Simulation summary

When a Zn atom (bonded to 4 O at 1.93 to 2.05 Å) in amorphous InGaZnO4 with a low mass density of 4.75 g cm⁻³ (defect-free, quenched sample 1) is calculated with HSE06 on r2SCAN geometries (remark: such values missed their lab check; a learned potential made the glass), the ⁶⁷Zn quadrupole coupling C_Q (eQV_zz/h) is -16.7 MHz.

We ran r2SCAN with semicore states on a Zn atom (bonded to 4 O at 1.95 to 2.03 Å) in non-crystalline In–Ga–Zn oxide with [In]:[Ga]:[Zn] = 2:1:1 (defect-free, quenched sample 4) (remark: such values missed their lab check; a learned potential made the glass) and found that its ⁶⁷Zn quadrupole coupling C_Q (eQV_zz/h) is -20.4 MHz.

We ran HSE06 on r2SCAN geometries on a Zn atom (bonded to 4 O; 3.79 Å from the defect) at an O vacancy holding two H (charge +2; as one H on metal and a hydroxyl; the missing O was bonded to 3 In and 1 Ga; nearest metals Ga at 1.8 Å, In at 2.3 Å, In at 2.5 Å, In at 2.5 Å and Ga at 3.6 Å) in amorphous In-Ga-Zn oxide (In:Ga:Zn = 2:1:2) (remark: such values missed their lab check; a learned potential made the glass) and found that its ⁶⁷Zn quadrupole coupling C_Q (eQV_zz/h) is 9.0 MHz.

When a Zn atom (bonded to 4 O at 1.90 to 2.08 Å) (the lower in coupling of 2 such) in amorphous In-Ga-Zn oxide (In:Ga:Zn = 2:1:3) (defect-free, quenched sample 1) is calculated with DFT-r2SCAN (remark: such values missed their lab check; a learned potential made the glass; the sign means little, as η is near 1), the ⁶⁷Zn quadrupole coupling C_Q (eQV_zz/h) is 18.2 MHz and the asymmetry ηQ of the quadrupole coupling tensor is 0.91.

We ran LAK on r2SCAN geometries on a Zn atom (bonded to 4 O; 3.25 Å from the defect) at an O vacancy holding two H (charge 0; as two H on metals; the missing O was bonded to 2 In and 2 Zn; nearest metals Zn at 1.9 Å, Zn at 2.3 Å, In at 2.4 Å, In at 2.6 Å and Zn at 2.7 Å) in indium zinc oxide (amorphous, 1 In per 3 Zn) (remark: such values missed their lab check; a learned potential made the glass; includes a lasting rearrangement of the glass) and found that its ⁶⁷Zn quadrupole coupling C_Q (eQV_zz/h) is -15.9 MHz.

When a Zn atom (with a share of the trapped electrons; neighbours O at 1.87, 1.91 and 2.28 Å; nearest metal Ga at 2.51 Å; 1.9 Å from the defect) at an O vacancy holding one H (charge -1; as H on metal; the missing O was bonded to 2 Ga and 2 Zn; nearest metals Ga at 1.5 Å, Ga at 1.6 Å, Zn at 1.9 Å, Zn at 2.4 Å and Zn at 2.9 Å) in gallium zinc oxide (amorphous, 1 Ga per 1 Zn) is calculated with LAK on r2SCAN geometries (remark: such values missed their lab check; a learned potential made the glass; metals trap two of the electrons, and in HSE06 such forms are almost never as stable as charge +1), the ⁶⁷Zn quadrupole coupling C_Q (eQV_zz/h) is 34.2 MHz and the asymmetry ηQ of the quadrupole coupling tensor is 0.41.

When a Zn atom (bonded to 4 O; 2.87 Å from the defect) at interstitial H (charge -1; as H on metal; nearest metals Zn at 1.6 Å, Zn at 1.7 Å, Zn at 2.9 Å, Ga at 3.2 Å and In at 3.5 Å) in amorphous In-Ga-Zn oxide (In:Ga:Zn = 1:1:4) is calculated with LAK on r2SCAN geometries (remark: such values missed their lab check; a learned potential made the glass; usually not the lowest form at this charge; includes a lasting rearrangement of the glass), the ⁶⁷Zn quadrupole coupling C_Q (eQV_zz/h) is -34.5 MHz.

When a Zn atom (bonded to 5 O; 3.97 Å from the defect) at interstitial H (charge -1; as H on metal; nearest metals In at 2.0 Å, In at 2.0 Å, In at 2.3 Å, Zn at 3.0 Å and Zn at 3.0 Å) in non-crystalline In–Ga–Zn oxide with [In]:[Ga]:[Zn] = 4:2:3 is calculated with HSE06 on r2SCAN geometries (remark: such values missed their lab check; a learned potential made the glass; usually not the lowest form at this charge; includes a lasting rearrangement of the glass), the ⁶⁷Zn quadrupole coupling C_Q (eQV_zz/h) is -18.6 MHz.

When a Zn atom (bonded to 5 O; to 4 O without the defect; 2.63 Å from the defect) at interstitial H (charge -1; as a hydroxyl; nearest metals Zn at 2.5 Å, Zn at 2.6 Å, Zn at 2.6 Å, In at 2.9 Å and In at 2.9 Å) in non-crystalline In–Ga–Zn oxide with [In]:[Ga]:[Zn] = 5:1:3 is calculated with LAK on r2SCAN geometries (remark: such values missed their lab check; a learned potential made the glass; metals trap two of the electrons, and in HSE06 such forms are almost never as stable as charge +1; includes a lasting rearrangement of the glass; the sign means little, as η is near 1), the ⁶⁷Zn quadrupole coupling C_Q (eQV_zz/h) is 8.0 MHz.

We ran LAK on r2SCAN geometries on a Zn atom (neighbours O at 1.81, 1.89 and 2.21 Å; H at 1.75 Å; nearest metal Ga at 2.73 Å; 1.75 Å from the defect) at an O vacancy holding two H (charge +2; as one H on metal and a hydroxyl; the missing O was bonded to 1 In and 3 Zn; nearest metals Zn at 2.0 Å, Zn at 2.0 Å, In at 2.1 Å, Zn at 2.4 Å and Zn at 3.6 Å) in amorphous In-Ga-Zn oxide (In:Ga:Zn = 1:1:2) (remark: such values missed their lab check; a learned potential made the glass) and found that its ⁶⁷Zn quadrupole coupling C_Q (eQV_zz/h) is -38.3 MHz and its asymmetry ηQ of the quadrupole coupling tensor is 0.78.

When a Zn atom (bonded to 4 O; 3.87 Å from the defect) at an O vacancy (charge 0; the missing O was bonded to 3 In and 1 Zn; nearest metals Zn at 1.9 Å, In at 2.1 Å, In at 2.2 Å, In at 2.7 Å and Zn at 3.3 Å) in amorphous In-Zn oxide (In:Zn = 1:1) is calculated with LAK on r2SCAN geometries (remark: such values missed their lab check; a learned potential made the glass; the structure isn't a minimum in HSE06; it may ionize in a larger cell), the ⁶⁷Zn quadrupole coupling C_Q (eQV_zz/h) is 19.7 MHz.

When a Zn atom (bonded to 4 O; 2.94 Å from the defect) at an O vacancy holding two H (charge +2; as one H on metal and a hydroxyl; the missing O was bonded to 1 Ga and 3 Zn; nearest metals Ga at 1.9 Å, Zn at 1.9 Å, Zn at 2.1 Å, Zn at 2.8 Å and Zn at 3.3 Å) in gallium zinc oxide (amorphous, 1 Ga per 2 Zn) is calculated with LAK on r2SCAN geometries (remark: such values missed their lab check; a learned potential made the glass), the ⁶⁷Zn quadrupole coupling C_Q (eQV_zz/h) is -32.7 MHz.

When a Zn atom (bonded to 4 O; 4.00 Å from the defect) at interstitial H (charge -1; as H on metal; nearest metals Zn at 1.7 Å, In at 1.9 Å, Zn at 2.3 Å, In at 2.7 Å and In at 3.3 Å) in non-crystalline In–Ga–Zn oxide with [In]:[Ga]:[Zn] = 3:1:1 is calculated with LAK on r2SCAN geometries (remark: such values missed their lab check; a learned potential made the glass; usually not the lowest form at this charge; includes a lasting rearrangement of the glass), the ⁶⁷Zn quadrupole coupling C_Q (eQV_zz/h) is 13.4 MHz.

We ran LAK on r2SCAN geometries on a Zn atom (bonded to 4 O at 1.91 to 2.11 Å) (the lower in coupling of 2 such) in indium zinc oxide (amorphous, 1 In per 5 Zn) (defect-free, quenched sample 2) (remark: such values missed their lab check; a learned potential made the glass) and found that its ⁶⁷Zn quadrupole coupling C_Q (eQV_zz/h) is -19.4 MHz.

We ran LAK on r2SCAN geometries on a Zn atom (bonded to 4 O at 1.91 to 1.99 Å) in amorphous In-Ga-Zn oxide (In:Ga:Zn = 3:1:2) (defect-free, quenched sample 2) (remark: such values missed their lab check; a learned potential made the glass) and found that its ⁶⁷Zn quadrupole coupling C_Q (eQV_zz/h) is -19.6 MHz.

We ran HSE06 on r2SCAN geometries on a Zn atom (bonded to 4 O; 3.81 Å from the defect) at an O vacancy holding two H (charge 0; as two H on metals; the missing O was bonded to 1 Ga and 3 Zn; nearest metals Zn at 2.0 Å, Zn at 2.1 Å, Ga at 2.6 Å, Zn at 2.8 Å and Zn at 3.3 Å) in non-crystalline In–Ga–Zn oxide with [In]:[Ga]:[Zn] = 1:3:6 (remark: such values missed their lab check; a learned potential made the glass) and found that its ⁶⁷Zn quadrupole coupling C_Q (eQV_zz/h) is -32.7 MHz.

When a Zn atom (bonded to 4 O; 3.78 Å from the defect) at interstitial H (charge -1; as a hydroxyl; nearest metals Zn at 2.5 Å, Zn at 2.6 Å, Zn at 2.7 Å, Zn at 3.0 Å and Zn at 3.0 Å) in gallium zinc oxide (amorphous, 1 Ga per 5 Zn) is calculated with LAK on r2SCAN geometries (remark: such values missed their lab check; a learned potential made the glass; it may ionize in a larger cell; metals trap two of the electrons, and in HSE06 such forms are almost never as stable as charge +1), the ⁶⁷Zn quadrupole coupling C_Q (eQV_zz/h) is -18.6 MHz.

We ran HSE06 on r2SCAN geometries on a Zn atom (bonded to 5 O; 2.59 Å from the defect) at interstitial H (charge -1; as a hydroxyl; nearest metals Zn at 2.5 Å, Zn at 2.6 Å, In at 2.6 Å, In at 2.6 Å and In at 2.8 Å) in amorphous In-Zn oxide (In:Zn = 2:1) (remark: such values missed their lab check; a learned potential made the glass; it may ionize in a larger cell; metals trap two of the electrons, and in HSE06 such forms are almost never as stable as charge +1; includes a lasting rearrangement of the glass) and found that its ⁶⁷Zn quadrupole coupling C_Q (eQV_zz/h) is -3.0 MHz.

We ran r2SCAN with semicore states on a Zn atom (bonded to 4 O at 1.93 to 1.99 Å) in non-crystalline In–Ga–Zn oxide with [In]:[Ga]:[Zn] = 5:1:6 (defect-free, quenched sample 3) (remark: such values missed their lab check; a learned potential made the glass) and found that its ⁶⁷Zn quadrupole coupling C_Q (eQV_zz/h) is 23.3 MHz.

When a Zn atom (bonded to 4 O and 1 H; to 4 O without the defect; 2.15 Å from the defect) at an O vacancy holding one H (charge -1; as H on metal; the missing O was bonded to 2 Ga and 2 Zn; nearest metals Ga at 1.4 Å, Ga at 1.7 Å, Ga at 2.1 Å, Ga at 3.0 Å and Ga at 3.6 Å) in gallium zinc oxide (amorphous, 5 Ga per 1 Zn) is calculated with HSE06 on r2SCAN geometries (remark: such values missed their lab check; a learned potential made the glass; metals trap two of the electrons, and in HSE06 such forms are almost never as stable as charge +1), the ⁶⁷Zn quadrupole coupling C_Q (eQV_zz/h) is 26.5 MHz.